Computed values

1. CdHg2Zn2Te5 (Imm2), +0.75% uniaxial strain along [100]: r²SCAN volume 33 Å³/atom
2. NbW3Se8 (Pmm2): rev-vdW-DF2 volume 21 Å³/atom